DFT results

A nearest-neighbor In(Ga)–B(Ga) pair in wurtzite GaN (charge +1, spin 1/2, about C1 symmetry, nucleus: B with 3 N at 1.51 to 1.54 Å, part of the defect, 2.78 Å from the atom with the most spin) was studied in r²SCAN on HSE06 geometries, where its quadrupole coupling eQVzz/h of ¹¹B equals 3.67 MHz and its net spin on the atom (in its Voronoi cell) equals -0.003 electrons.
Within DD-PBE0 on HSE06 geometries, C on N's site next to a vacancy of B in BN in F-43m (charge 0, spin 1, about C3v symmetry, nucleus: B with 4 N at 1.53 to 1.58 Å, 1.53 Å from the atom with the most spin, mean of 3 alike) (remark: the sign means little, as η is near 1) is found to have a quadrupole coupling eQVzz/h of ¹¹B of 0.29 MHz.